- hexagonal CuFeP (P-62m), under 4 GPa pressure: vdW-DF electronic DOS in a window of about ±0.2 eV centered on the Fermi energy 0.496 states/eV per atom, spin polarisation in the vicinity of the Fermi level 10.33 %, max. atomic spin moment ms 1.913 μB